DFT results

triclinic Ba₇Cu₈PtSi₁₆O₄₈ (P1) by HSE06 => calculated density 4.30 g/cm^3, E_compound − E_competing phases 27 meV/atom
tetragonal Ti₂RuCu (P4/mmm) by r²SCAN => magnetic moment per atom 0.00 μB/atom
monoclinic Co₅NiPt₂ (P2/m) by r²SCAN => calculated density 12.79 g/cm^3, E_compound − E_competing phases 61 meV/atom, crystal binding energy relative to isolated atoms 5.01 eV atom⁻¹, D(EF) 0.69 per eV per atom
trigonal HgZn₂ (P-3m1) by r²SCAN => magnetic moment per atom 0.00 μB/atom
rhombohedral Sc₅Te₄Se₄ (R3m) by r2SCAN+rVV10 => K0 48 GPa
monoclinic Fe₂Al₂Ge(110) slab (C2/m) by r²SCAN => surface energy γ 1.47 J/m^2
Cu6MnHfSb6F42 (P-1) by r²SCAN => cell volume per atom 14.3 Å3/atom
rhombohedral TlYS₂ (R-3m) by r2SCAN+rVV10 => cell volume per atom 25.8 Å3/atom
triclinic Zr₂₄IrO₄₇ (P1) by PBEsol => K0 189 GPa
monoclinic Bi₃InS₆ (P2₁/m) by r²SCAN => optical dielectric constant calculated with r2SCAN 11.25
trigonal ZnThN₂ (P3m1) by r2SCAN, without spin-orbit coupling, over all directions => me* 0.38 mₑ
hexagonal Lu₂O₂Se (P6₃/mmc), N(O) center by r2SCAN+rVV10, against HSE06's band edges => dopant acceptor level above the VBM 0.12 eV, min(ET − EV, EC − ET) for the deepest defect level 0.12 eV
rhombohedral CsTaF₆ (R-3) by G0W0@r2SCAN (with r2SCAN's spin-orbit coupling added) => theoretical lowest direct G₀W₀ quasiparticle gap including SOC 11.12 eV, theoretical energy difference between the lowest direct and fundamental quasiparticle gaps (G₀W₀ including spin–orbit coupling) 0.02 eV
orthorhombic Ag₂BiCuAl₄O₁₂ (Pmmm), neutral Vac(O) center, in the oxygen-rich limit by r²SCAN => formation energy E_f 2.11 eV
Pt8Ge (P-31m) by r²SCAN => magnetic moment per atom 0.00 μB/atom
trigonal Sr₄Ca₆(O₂)(PO₄)₆ (P-3) by HSE06 => theoretical band gap 4.87 eV
Hf5Sn2B8 (P-6m2) by PBEsol => Wulff-averaged surface energy 1.47 J/m^2, largest {hkl} Wulff area fraction 64 %, flatness of the equilibrium crystal shape 3.44, Wulff shape elongation 1, Wulff crystal sphericity 0.72, energy of formation of a 5 nm nanocrystal -0.718 eV atom⁻¹
Tl2SiO5 (C2/c) by G0W0 with spin-orbit coupling => theoretical band gap 1.73 eV
NaLaTi2O6 (Pmc21) by r²SCAN => heat of formation -3.34 eV atom⁻¹
rhombohedral Sc₇Ta₂N₇ (R3m) by r²SCAN => heat of formation -1.83 eV atom⁻¹
orthorhombic CdZn₄Te₄S (Imm2) by DD-RSH-CAM with spin-orbit coupling => theoretical band gap 2.21 eV
tetragonal Re₅IrAl₇ (I4mm) by PBEsol => magnetic moment per atom 0.00 μB/atom
triclinic Ag₁₀Si₄O₁₃ (P-1) by r²SCAN => magnetic moment per atom 0.00 μB/atom
rhombohedral Sc₃AlO₆ (R3) by r²SCAN => cell volume per atom 10.8 Å3/atom
half-Heusler TiCoSb (F-43m), (111) surface, no spin by r2SCAN+rVV10 (remark: may be polar) => surface energy γ 2.21 J/m^2
YAlB2O6 (C2/c) by r²SCAN => calculated density 4.50 g/cm^3, E_compound − E_competing phases 49 meV/atom, crystal binding energy relative to isolated atoms 6.84 eV atom⁻¹
orthorhombic Ho₃Ga₅(111) slab (Cmcm) by RPBE => DFT-RPBE adsorption energy E_ads of H -0.42 eV
tetragonal LaCo₂Al₂(001) slab (I4/mmm) by r²SCAN => surface energy γ 0.43 J/m^2
Ba4Mn4SiO3(PO4)(P2O7)3 (P1) by r2SCAN+U => heat of formation -2.80 eV atom⁻¹
hexagonal Mn₃Sb (P6₃/mmc) by r²SCAN => Wulff-averaged surface energy 0.81 J/m^2, largest {hkl} Wulff area fraction 52 %, flatness of the equilibrium crystal shape 1, Wulff shape elongation 1.26, Wulff crystal sphericity 0.91, energy of formation of a 5 nm nanocrystal 0.078 eV atom⁻¹
monoclinic LaBiO₃ (C2/m) by r2SCAN+U => magnetic moment per atom 0.00 μB/atom
orthorhombic Sm₂O₂(CO₃) (Cmcm), (310) facet by r²SCAN (remark: 4f levels left out) => ionization potential 6.00 eV